Calculated properties

At the DFT (r2SCAN) level, the (0 0 1) ordered Mg₀.₅Zn₀.₅O surface in I4₁/amd, No. 141 (10.6-Å-thick slab) shows an ionization potential of 4.6 eV.